Calculated properties

When a Sb antisite on the Ga site in GaSb-I (charge 0, atom: Sb with 4 Sb at 2.90 to 2.93 Å, part of the defect) is calculated with r2SCAN ΔSCF (remark: such values missed their lab check, which had only other elements; one k-point can split like atoms by about 0.3 eV; less sure, as charge may have moved towards the hole), the Sb 3d XPS chemical shift relative to the defect-free host is 0.31 eV and the screening contribution to the Sb 3d binding-energy shift with respect to the pristine crystal is -0.17 eV.